[DFT-r2SCAN] monoclinic CdCoAs2O7 (#15): largest atomic spin magnetic moment = 2.690 μB